Simulation summary

InS, freestanding sheet, biaxial in-plane strain ε = -0.5%
functional: HSE06@PBE
CBM depth below vacuum: 3.5 eV

NiFe (space group No. 129), (110)-plane biaxial strain: +2%
functional: WC
theoretical bandgap energy: 0.0 eV

TaW3S7Te (space group No. 8)
functional: PBE+D3(BJ)
ΔEf: -0.9 eV atom⁻¹

NiAl5 (space group No. 12)
functional: EAM (force field)
bulk modulus K: 99 GPa